Calculated properties

rhombohedral PtCu4 [#166], +0.5% isotropic strain within the (0001) plane by DFT (r2SCAN) -> strain perpendicular to the (0001) plane -0.410 %